When the Ga-N pair (GaIn–NO) in cubic indium oxide (charge 0, spin 1/2, on the In site with 6 O at a mean 2.19 Å, about C1 symmetry, nucleus: In with 6 O at 2.13 to 2.23 Å, 4.19 Å from the atom with the most spin) is calculated with DFT-HSE06 (remark: the isotropic part lacks core polarization), the ¹¹⁵In isotropic hyperfine constant is -14.4 MHz and the ¹¹⁵In dipolar hyperfine coupling T (A∥ = A_iso + 2T) is 0.70 MHz.